DFT results

Q: What does DD-PBE0 on HSE06 geometries give for the H$_\text{i}$–Ge$_\text{Y}$ pair in cubic Y$_2$O$_3$ (Ia$\bar{3}$) (charge state +1, total spin 1/2, Y site with CN = 6 (avg. Y–O 2.28 Å), point group ≈ C1) (remark: this charge is never the stable one)?
A: The sum of Ge atomic spin populations is 0.35 electrons, the sum of H atomic spin populations is 0.16 electrons, the sum of O atomic spin populations is 0.47 electrons and the sum of Y atomic spin populations is 0.02 electrons.